Computed values

Formula	Symmetry	Case	Functional	Remark	Result
CsLiS	No. 11	-	TPSS	-	computed band gap Eg 2.57 eV
YbAgSe2	P212121	Hg substituting for Ag, 1 in 8	DFT-PBEsol	doubtful: two programs disagree under PBEsol	electronic density of states near the Fermi level (within about 0.4 eV) 3.096 states/eV per atom
In2PAs	R3m	Si substituting for P (site 1 of 4), 1 in 12	DFT-HSE06	doubtful: it includes the strain energy of another functional's geometry	substitution energy 2.02 eV
MnCr2Se4	P-1	neutral Se interstitial, 28-atom cell, from the pure elements	DFT-PBEsol	-	formation energy E_f 2.79 eV
Sr2Zr3O8(110) slab	No. 12	slab thickness = 5.6 Å	DFT-HSE06	-	electron affinity χ 1.57 eV
barium yttrium oxide (BaY2O4)	No. 227	-	AM05	-	electron effective mass 0.46 m_0
Sn6SSe5	No. 12	-	PET-OMat-S (machine-learned potential)	-	formation enthalpy -0.43 eV per atom
MgCuAs(11-20) slab	No. 156	slab thickness = 6.2 Å	DFT (LDA)	-	E_vac − E_VBM 4.92 eV
6H-BaRuO3	P63/mmc	K substituting for Ba (site 1 of 2), 1 in 6	DFT-HSE06	-	electronic density of states near the Fermi level (within about 0.4 eV) 0.357 states/eV per atom
TiWP2(10-10) slab	No. 164	slab thickness = 11.0 Å	r2SCAN+SOC	-	electronic density of states near the Fermi level (within about 0.2 eV) 0.721 states/eV per atom
FeCo5Al6(010) slab	No. 65	slab thickness = 18.0 Å	r2SCAN+rVV10	-	electronic density of states near the Fermi level (within about 0.2 eV) 0.386 states/eV per atom
TiTaC	R3m	neutral Ti-on-Ta antisite (site 1 of 2), 24-atom cell, from the pure elements	MACE-MPA-0 (machine-learned potential)	-	formation energy E_f -0.15 eV
Mg4GaSn	-	thin (101)-oriented layer, thickness ≈ 11 Å, indexed as {111} in the underlying cubic cell	DFT-PBEsol	-	workfunction 3.70 eV
InSb5Te9	No. 8	ultrathin sheet, 2-layer-thick film	HSE06+D3	-	computed band gap Eg 0.58 eV
Hf2B3	Cmcm	(100) surface, 3.4 Å film	DFT-HSE06	-	computed band gap Eg 0.00 eV
Co5Ni	P-62m	-	MEAM (force field)	without LO-TO splitting	top zone-centre optical mode 295 1/cm
SnGe4O9	C2	neutral Ge interstitial, 28-atom cell	DFT-r2SCAN	-	maximum host-atom displacement Δr_max 1.479 Å
cadmium pyroborate (Cd2B2O5)	No. 2	Zn incorporated on the Cd sublattice (site 2 of 2), 1 of 8 replaced	DFT-PBEsol	-	computed maximum gap around the Fermi energy 2.639 eV; computed energy gap between occupied and unoccupied states 2.639 eV
SrMg2Ag4	No. 139	-	DFT-r2SCAN	-	formation enthalpy -0.23 eV per atom
Sr2RuPt3Ge4	No. 115	Ag incorporated on the Pt sublattice (4-fold site), 1 of 9 replaced	DFT-r2SCAN	-	substitution energy 1.88 eV
Al3PAs2	Cmc21	(110) surface, 11.9 Å film	TPSS	doubtful: it includes the strain energy of another functional's geometry	surface formation energy 0.73 J/m²
Zn3S2Te	No. 44	neutral Zn vacancy (next to 3 S and 1 Te), 30-atom supercell, elemental reference states	DFT-r2SCAN	-	formation energy E_f 3.26 eV
TiCu3Zn4	No. 123	neutral Zn-on-Ti antisite defect, 32-atom supercell, elemental reference states	PET-MAD-S 1.6 (machine-learned potential)	-	formation energy E_f 0.61 eV
Nb2AuC	No. 166	neutral Au vacancy, 28-atom supercell, elemental reference states	DFT-PBEsol	-	formation energy E_f 2.22 eV
Rb2PdP2	Cmcm	(100) surface, 13.0 Å film	HSEsol	-	electron affinity χ 1.70 eV
NaCu3Hg2Ge2S8	No. 5	-	B3LYP	-	computed band gap Eg 1.64 eV
Mg3ZnSi2O8	No. 164	Ge incorporated on the Si sublattice, 1 of 6 replaced	DFT-r2SCAN	-	length of lattice vector a 5.939 Å; c 4.807 Å; average bond length at the dopant site (4 nearest neighbors) 1.771 Å; ΔV/V (per-atom volumes) 0.873 %
Li2SOH2	Pmn21	-	DFT-PBEsol	-	formation enthalpy -1.18 eV per atom
YPt4GaAl2	No. 166	neutral Y vacancy, 32-atom supercell, elemental reference states	TM	doubtful: it includes the strain energy of another functional's geometry	formation energy E_f 5.84 eV
Mn2Sn3O8	No. 12	-	DFT-PBEsol	-	longitudinal sound velocity vl (polycrystalline) 5.421 km/s; polycrystalline transverse sound velocity 2.468 km/s; Debye temperature derived from elastic moduli 353.5 K
Ag3VS3Se	R3m	-	DFT-HSE06	-	length of lattice vector a 8.755 Å; c 10.27 Å
Sc8Te7Se5	No. 1	-	MACE-MPA-0 (machine-learned potential)	-	Hill-averaged shear modulus GH 26.09 GPa; E_VRH 62.50 GPa; highest Γ-point phonon frequency of the simulation cell 250.0 1/cm; alloy formation enthalpy from the Fddd parent compounds Sc2Te3 and Sc2Se3 14.24 meV atom⁻¹; Poisson's ratio (Hill) 0.198; longitudinal sound velocity vl (polycrystalline) 3.768 km/s